Calculated properties

Q: What does DFT-r2SCAN give for La2Au6Zn (P-3m1)?
A: The D_calc is 12.99 g cm⁻³, the average nearest-neighbour interatomic distance is 2.743 Å, the lattice parameter a is 6.372 Å, the cell parameter along the c axis is 5.542 Å and the average Zn-site bond length (6 nearest neighbors) is 2.617 Å.

Task: estimate the DFT-r2SCAN result for Cd2Mg3Te5 (I-4m2).
Answer: D_calc 4.528 g cm⁻³, average nearest-neighbour interatomic distance 2.804 Å, lattice parameter a 4.604 Å, cell parameter along the c axis 32.38 Å and average Mg-site bond length (4 nearest neighbors) 2.797 Å

Task: estimate the DFT-r2SCAN result for SrIr3Zn2 (P6/mmm).
Answer: D_calc 12.55 g cm⁻³, average nearest-neighbour interatomic distance 2.671 Å, lattice parameter a 5.465 Å, cell parameter along the c axis 4.067 Å and average Zn-site bond length (6 nearest neighbors) 2.574 Å

Task: estimate the DFT-PBEsol result for ZrFe2Sn (Fm-3m).
Answer: D_calc 9.136 g cm⁻³, average nearest-neighbour interatomic distance 2.668 Å, lattice parameter a 6.161 Å and average Fe-site bond length (8 nearest neighbors) 2.668 Å

Q: What does DFT-PBEsol give for Fe4PtPd (F-43m) (+2% uniaxial strain along [001])?
A: The D_calc is 11.76 g cm⁻³, the average nearest-neighbour interatomic distance is 2.472 Å, the min. Pt–1NN distance is 2.747 Å, the distance from platinum to the furthest atom in its first coordination sphere is 2.888 Å and the avg. transverse strain ε_T is -0.632 %.

Q: What does DFT-r2SCAN give for Bi2VAsO8 (I-4)?
A: The D_calc is 7.310 g cm⁻³, the average nearest-neighbour interatomic distance is 1.837 Å, the lattice parameter a is 5.119 Å, the cell parameter along the c axis is 11.65 Å and the average Bi-site bond length (8 nearest neighbors) is 2.457 Å.

Q: What does DFT-HSE06 give for BeCu2ZrS4 (C2)?
A: The D_calc is 3.952 g cm⁻³ and the average nearest-neighbour interatomic distance is 2.209 Å.

Task: estimate the DFT-PBEsol result for PbZnS2O8 (P-3).
Answer: D_calc 5.141 g cm⁻³, average nearest-neighbour interatomic distance 1.644 Å, lattice parameter a 4.894 Å, cell parameter along the c axis 7.236 Å and average Pb-site bond length (12 nearest neighbors) 2.820 Å

Task: estimate the DFT-PBEsol result for inverse Heusler Mn2CoGe (F-43m) (-0.75% biaxial strain in the (001) plane) (remark: doubtful).
Answer: D_calc 8.940 g cm⁻³, average nearest-neighbour interatomic distance 2.442 Å, min. Co–1NN distance 2.442 Å, distance from cobalt to the furthest atom in its first coordination sphere 2.442 Å and out-of-plane strain normal to (001) 1.062 %

Task: estimate the DFT-r2SCAN result for MnV5Cr2 (I4/mmm) (remark: doubtful: a missing or small moment may come from starting with too little spin, or none).
Answer: D_calc 7.014 g cm⁻³, average nearest-neighbour interatomic distance 2.515 Å, lattice parameter a 5.807 Å, cell parameter along the c axis 5.807 Å and average Mn-site bond length (8 nearest neighbors) 2.515 Å

Q: What does DFT-r2SCAN give for BaSn3S4 (Cmmm)?
A: The D_calc is 4.807 g cm⁻³, the average nearest-neighbour interatomic distance is 2.952 Å, the lattice parameter a is 8.482 Å, the b lattice parameter is 11.96 Å, the cell parameter along the c axis is 4.234 Å and the average Sn-site bond length (6 nearest neighbors) is 2.969 Å.

Q: What does DFT-r2SCAN give for BeCP2 (I-42d)?
A: The D_calc is 1.787 g cm⁻³, the average nearest-neighbour interatomic distance is 1.761 Å, the lattice parameter a is 9.886 Å, the cell parameter along the c axis is 6.310 Å and the d_avg (P site to first-shell neighbours) is 1.624 Å.